Q: What does DFT-LDA give for Y₄NiCu₃ (P4/mmm)?
A: The ΔEf is -0.23 eV atom⁻¹.

Q: What does DFT-LDA give for ZrIr₂Zn (P4/mmm) (biaxial ε∥ = -1.5%, (110) plane)?
A: The DOS within ~0.2 eV of EF is 0.209 states/eV per atom, the Fermi velocity averaged over the Fermi surface is 5.764 10⁵ m/s, the strain energy is 10.17 meV/atom and the average of the two in-plane principal stresses (tension taken as positive) is -6.904 GPa.

Task: estimate the DFT-LDA result for LiSnAs (R-3m) (-3% biaxial strain in the (10-10) plane).
Answer: strain energy 11.35 meV/atom and average of the two in-plane principal stresses (tension taken as positive) -2.819 GPa

Task: estimate the DFT (PBEsol) result for GeSi₂ (P3m1) (uniaxial strain ∥ [0001]: +2.4%, transverse dimensions constant).
Answer: strain energy 6.535 meV/atom and uniaxial stress σ (positive in tension) 4.127 GPa

Q: What does HSE06 hybrid DFT give for Sr₆Bi₃IBr₂ (C2/m)?
A: The Γ-point frequency of the computational cell's topmost phonon branch is 133.8 cm^-1 and the energy of mixing ΔE_mix (reference states: Sr₂BiI and Sr₂BiBr, both in space group R3̄m) is 3.697 meV/atom.

Task: estimate the B1WC result for Sr₄YSc₇O₁₆ (Pm) (at 8 gigapascals).
Answer: theoretical min. direct gap 4.944 eV

Q: What does r2SCAN meta-GGA give for Ti₄AgAl₃ (I4/mmm) (constrained to the Sc₄AgAl₃ lattice)?
A: The DOS within ~0.2 eV of EF is 1.022 states/eV per atom.

Task: estimate the PET-OMat-S (machine-learned potential) result for Rb2TeBr4 (I4/mmm).
Answer: second-order elastic constant C44 2.88 GPa, VRH Poisson's ratio 0.289, longitudinal wave velocity of the polycrystalline aggregate 1.945 km s⁻¹, speed of sound (shear waves, polycrystal) 1.060 km s⁻¹ and elastic-constant Debye temperature TD 100.9 K

Q: What does r2SCAN+rVV10 give for Cr₃N₂ (R3̄m) (-2.4% [11̄00] uniaxial strain)?
A: The V/N is 8.6 Å^3/atom.

Task: estimate the GLLB-SC result for AlBN₂ (Pmc2₁).
Answer: theoretical min. direct gap 6.981 eV

Q: What does BLYP give for Zr₃SnO (Pm3̄m)?
A: The DOS within ~0.2 eV of EF is 1.487 states/eV per atom.

Task: estimate the HSE06 hybrid DFT result for ordered Ba₀.₅Sr₀.₅SO₄ (R3̄) (remark: without LO-TO splitting).
Answer: maximum zone-center phonon frequency (no LO-TO splitting) 1198 cm^-1

Task: estimate the r2SCAN meta-GGA result for ScPdGa (P6̄m2).
Answer: min. optical phonon freq. at Γ (imag. as negative) 105.8 cm^-1

Task: estimate the r2SCAN+D3(BJ)+SOC result for MoSiSb (I4mm).
Answer: ΔEf 0.08 eV atom⁻¹

Q: What does DFT (PBEsol) give for C4SiGe5 (Cm)?
A: The theoretical bandgap energy is 0.00 eV.

Q: What does rVV10 give for Bi3SbS4F4 (Pm)?
A: The Γ-point frequency of the computational cell's topmost phonon branch is 316.1 cm^-1.

Task: estimate the HSE06 hybrid DFT result for Pb₄HgSSe₄ (R3m).
Answer: ΔEf -0.38 eV atom⁻¹

Task: estimate the PET-OMat-S (machine-learned potential) result for YWN3 (Pm).
Answer: min. optical phonon freq. at Γ (imag. as negative) 153.9 cm^-1

Task: estimate the DFT (PBEsol) result for MgGa₂Te₄ (I4̄) (remark: without LO-TO splitting).
Answer: maximum zone-center phonon frequency (no LO-TO splitting) 255 cm^-1

Q: What does MACE-MPA-0 (machine-learned potential) give for Nb₄Co₄Ga₂BiSb (I4̄)?
A: The ΔEf is -0.21 eV atom⁻¹.

Q: What does SevenNet-l3i5 (machine-learned potential) give for beta-Cu2HgI4 (I-42m)?
A: The Γ-point frequency of the computational cell's topmost phonon branch is 132.0 cm^-1.

Q: What does PET-MAD-S 1.6 (machine-learned potential) give for Si₇C (Pmm2) (-0.8% [100] uniaxial strain)?
A: The strain energy is 0.469 meV/atom and the uniaxial stress σ (positive in tension) is -1.148 GPa.

Task: estimate the PET-MAD-S 1.6 (machine-learned potential) result for HfTiSnPtSe₈ (P2/m) (remark: doubtful: it includes the strain energy of another functional's geometry).
Answer: ΔEf -0.86 eV atom⁻¹

Q: What does PBEsol+U give for cubic SrTiO₃ (+1.12% shear deformation between [110] and [001])?
A: The ⟨ε∞⟩ is 5.630 and the long-wavelength index of refraction (isotropic average) is 2.373.
In the lab, unstrained SrTiO3 (Pm-3m) shows a refractive index of 2.49. In the lab, unstrained SrTiO3 (perovskite, Pm-3m) shows an electronic permittivity of 5.2.